DFT results

alpha-quartz SiO2 (space group P3221)
functional: PBE+D3
energy relative to the C2221 structure: -30.47 meV/atom